Simulation summary

compound & symmetry & system & functional & remark & result & experimental value \\
\hline
cubic Cu$_{3}$Ti & No. 221 & - & r2SCAN+SOC & - & net magnetic moment μ 0.42 μB/atom & - \\
triclinic C$_{14}$H$_{14}$Cl$_{2}$N$_{2}$OZn & No. 2 & at p = 3 GPa & rVV10 & doubtful: the cell isn't fully relaxed & conduction-band effective mass 5.42 mₑ & - \\
Mg4HgO5 & I4/m & - & SevenNet-0 (machine-learned potential) & - & B$_{0}$ 150 GPa & - \\
Ge8H19AlCl2N2 & P21 & - & mBJ & doubtful & harmonic mean of the directional hole effective masses 5.491 mₑ & - \\
orthorhombic Bi$_{3}$NaCs & No. 69 & - & LDA & doubtful: it includes the strain energy of another functional's geometry & formation enthalpy -0.21 eV per atom & - \\
Hf$_{2}$CS MAX phase & No. 194 & (0001) biaxial strain, ε = -1% & BEEF-vdW & - & calculated bandgap 0.00 eV & - \\
Al5N3PAs & R3m & - & PET-OMAD-S (machine-learned potential) & - & mean atomic volume 14.2 Å3/atom & - \\
tetragonal MoW$_{4}$Nb$_{3}$ & No. 123 & -3% strain applied along the [110] axis & PET-OMat-S (machine-learned potential) & - & elastic strain energy 9.882 meV/atom; stress along the uniaxial loading direction (positive for tension) -6.403 GPa & - \\
orthorhombic AgHfLaN & No. 63 & - & GGA-PBEsol & - & average DOS within approximately ±0.2 eV of the Fermi level 0.489 states/eV per atom & - \\
rhombohedral Sn$_{2}$VS$_{6}$ & No. 148 & - & r2SCAN+D3(BJ) & - & formation enthalpy -0.67 eV per atom & - \\
monoclinic AgH$_{4}$C$_{2}$N$_{3}$O$_{2}$ & No. 14 & - & HSE06+D3(BJ) & - & conduction-band effective mass 1.52 mₑ & - \\
tetragonal Pd$_{3}$Fe & No. 139 & - & r²SCAN & - & elastic modulus C$_{12}$ 169.0 GPa; elastic modulus C$_{13}$ 158.4 GPa; elastic modulus C$_{33}$ 243.8 GPa; elastic modulus C$_{44}$ 91.72 GPa; highest spin magnetic moment among all atomic sites 3.539 μB; orbital moment of the most magnetic element 0.060 μB & Pd3Fe (Cu3Au type, Pm-3m): ordered moment 2.73 μB (for Fe, 300 K, neutron diffraction and magnetization) \\